First-principles data

Crystal	System	Theory	Remark	Result
(2×2)-O/Ru(0001) (0.25 ML, hcp hollow)	surface Ru atom (bonded to O and 9 Ru, and to N of the adsorbate; 1.0 Å below the adsorbate-free surface's top heavy atom; one of 2 alike) beside intact adsorbed Mo(NtBu)2(NMe2)2, coverage 0.57 per nm²	r2SCAN ΔSCF on r2SCAN+rVV10 geometries	its lab check passed, but had no case like this	core-level Ru 3d5/2 binding energy (from the Fermi level, calibrated to one measured line) 280.12 eV; core-level Ru 3d5/2 binding-energy shift (relative to the substrate's own line) 0.13 eV; initial-state part of the Ru 3d5/2 shift (relative to the substrate's own line) 0.21 eV; final-state (screening) part of the Ru 3d5/2 shift (relative to the substrate's own line) -0.08 eV
bare RuAl(110)	Ru atom (bonded to 7 C, and to 2 Al and Ru of the surface) of intact adsorbed (2,4-dimethylpentadienyl)(ethylcyclopentadienyl)ruthenium, coverage 1.00 per nm²	r2SCAN ΔSCF on r2SCAN+rVV10 geometries	its lab check passed, but had no case like this; partly dissociated, with a bond stretched by over 18%; its calibration, in a metal, may not carry over; less sure for a transition metal in a compound	core-level Ru 3d5/2 binding energy (from the Fermi level, calibrated to one measured line) 279.86 eV
clean monoclinic HfO2(001) slab	Ru atom (bonded to 4 O, and to O of the surface) of intact adsorbed RuO4, coverage 0.95 per nm²	PBEsol ΔSCF on r2SCAN+rVV10 geometries	its lab check passed, but had no case like this; the surface is metastable, as it has a lower form; its calibration, in a metal, may not carry over; a bond of the surface opens; less sure, as electrons probably drifted into a level that the hole pulls down; functionals disagree widely; less sure for a transition metal in a compound	core-level Ru 3d5/2 binding energy (from the vacuum level of the adsorbate-free surface, calibrated to one measured line) 290.65 eV
pristine β-Si3N4(0001)	Ru atom (bonded to 7 C, and to N and Si of the surface) of intact adsorbed Ru(EtCp)2, coverage 0.67 per nm²	PBEsol ΔSCF on r2SCAN+rVV10 geometries	its lab check passed, but had no case like this; the surface is metastable, as it has a lower form; partly dissociated, with a bond stretched by over 18%; its calibration, in a metal, may not carry over; less sure for a transition metal in a compound	core-level Ru 3d5/2 binding energy (from the vacuum level of the adsorbate-free surface, calibrated to one measured line) 286.31 eV